crystal	system	theory	remark	areal number density of N-Ta interface bonds (electrode to oxide) [per nm²]	d_avg(N-Ta) across the electrode/oxide interface [Å]	areal number density of Ti-O interface bonds (electrode to oxide) [per nm²]	d_avg(Ti-O) across the electrode/oxide interface [Å]
TiN(001)/a-Ta2O5/TiN(001) sandwich structure	interface 1	r²SCAN	one small model of the interface	3.4	2.06	11.2	2.15